r²SCAN gives AgPd$_2$Bi in P4/mmm an a of 3.481 angstrom, a unit cell dimension c of 6.083 angstrom, a ρ$_{calc}$ of 11.93 g/cm3, an average nearest-neighbor distance of 2.876 angstrom and an average bond length from Ag to its 14 closest atoms of 3.062 angstrom.

GGA-PBEsol predicts that Pt substituting for Ni (site 1 of 4) in Mn3Fe3Co2Ni4 in P4mm (12.5% Pt) has an a of 2.456 angstrom, a unit cell dimension c of 21.26 angstrom, a mean dopant–neighbour distance over the 12 closest atoms of 2.537 angstrom and an atomic volume change ΔΩ/Ω$_0$ of 2.065 %.